Simulation summary

According to r²SCAN, Sc₄MgZn₃ (No. 166) has a n(Sc 3d) per atom summed over filled states of 2.1, an occupied Sc 3d band center relative to the Fermi level of -1.37 eV, a n(Zn 3d) per atom summed over filled states of 9.9 and an occupied Zn 3d band center relative to the Fermi level of -7.13 eV. At the r²SCAN level, Na₂TiSi₄O₁₁·2H₂O (No. 14) shows a m*_DOS (electrons) of 28 mₑ, a conduction band effective density of states N_c at 300 K of 3.7e+21 per cm³, a CB1–CB2 separation of 0.00 eV, a hole mass of 13 mₑ, a m_dh* of 17 mₑ and an effective DOS N_v (T = 300 K) of 1.7e+21 per cm³. According to r²SCAN, BaRuO4Br (C2/m) has a separation of the two highest valence bands in the VBM spin channel of 0.00 eV. According to r²SCAN, TaFeNiRh (No. 47) has an average QTAIM charge of Ta of 1.31 e, an average QTAIM charge of Fe of 0.06 e, an average QTAIM charge of Ni of -0.43 e and an average QTAIM charge of Rh of -0.94 e. According to r²SCAN + SOC, ZrIrZnAl (No. 216) has a valence-band spin splitting of 0.00 meV, a conduction-band spin splitting of 8 meV and a linear spin-splitting coefficient of the conduction band of 0.20 eV Å. According to r²SCAN, CaCr₆S₈ (No. 148) has a Pugh ratio (K/G) of 1.85, a v_l of 5.18 km s⁻¹, a speed of sound (transverse waves) of 2.90 km s⁻¹, a mean sound velocity v_m of 3.23 km s⁻¹, a Debye temp. of 365 K and a κ_L,min of 0.88 W m⁻¹ K⁻¹. At the r²SCAN level, Rb2BiF7 (C2/c) shows an energy above hull (E_hull) of 0.0 meV/atom, an E_coh of 3.53 eV/atom, a crystallographic density D_x of 5.13 g cm⁻³ and a SOC-corrected formation energy of -2.480 eV/atom. According to HSE06, TlNF (P21/c) has a computed energy gap of 4.30 eV. At the HSE06 level, Ag₂(PF₆)F₂ (No. 164) shows a computed energy gap of 0.00 eV. According to r²SCAN+U, KGdFeO₃ (No. 63) has a n(K 3p) per atom summed over filled states of 6.0, an occupied K 3p band center relative to the valence band maximum of -13.96 eV, a n(Gd 5d) per atom summed over filled states of 1.3, an occupied Gd 5d band center relative to the valence band maximum of -3.47 eV, a n(Gd 4f) per atom summed over filled states of 7.1 and an occupied Gd 4f band center relative to the valence band maximum of -3.15 eV. According to r²SCAN, Sr2NiCu6Zn (C2/m) has a ΔE_f of -0.03 eV/atom. According to r²SCAN+U, LiNi₂P₃O₁₀ (No. 11) has a paramagnetic Curie temperature θ_p of 0.39 K. At the r²SCAN level, KLi3B4O8 (R-3) shows an energy spacing of the two uppermost valence bands of 0.01 eV. According to r²SCAN, Mg₃RhAg₂In₃ (No. 189) has a rhodium 4d density of states at the Fermi energy per eV per rhodium atom of 0.52, a silver 4d density of states at the Fermi energy per eV per silver atom of 0.026, an indium 5s density of states at the Fermi energy per eV per indium atom of 0.070 and an indium 5p density of states at the Fermi energy per eV per indium atom of 0.36. At the r²SCAN level, Li2Cu3(SeO3)2(SeO4)2 (C2/c) shows an electron effective mass at 3° from the normal to the bc plane of 18 mₑ and an electron effective mass along [010] of 24 mₑ. According to r²SCAN, CaRh₃O₄ (No. 223) has a computed energy gap of 0.00 eV. According to HSE06, Rb4IrF10 (I4/m) has a largest absolute integrated magnetization in any F atomic sphere of 0.28 μB and a largest absolute integrated magnetization in any Ir atomic sphere of 0.25 μB. At the r²SCAN level, Rb2TeO3 (C2/m) shows an energy above hull (E_hull) of 11 meV/atom, an E_coh of 3.65 eV/atom, a crystallographic density D_x of 4.10 g cm⁻³ and a SOC-corrected formation energy of -1.593 eV/atom. At the r²SCAN level, La₂IrGa (No. 11) shows a mean atomic volume of 26.3 Å^3/atom. At the HSE06 level, NaY₃SiS₇ (No. 173) shows a computed energy gap of 3.17 eV. According to r²SCAN, PtCuAuIn (I-4m2) has an imaginary part of the interband dielectric function at 3 eV of 11 and an imaginary part of the interband dielectric function at 5 eV of 6.6. At the r²SCAN level, Pd₃Al (No. 140) shows a density of states at the Fermi energy of 0.41 per eV per atom. According to r²SCAN, LiEuMo₂O₈ (No. 13) has a mean atomic volume of 12.5 Å^3/atom. At the r²SCAN level, Sr₄In₅Ge₂ (No. 10) shows a computed energy gap of 0.00 eV.